Ga4AsP2Sb (space group I-4) by PET-OMat-S (machine-learned potential) => bulk modulus B0 61 GPa
SnIrZrLi (space group F-43m, #216) by PET-MAD-S 1.6 (machine-learned potential) => bulk modulus B0 131 GPa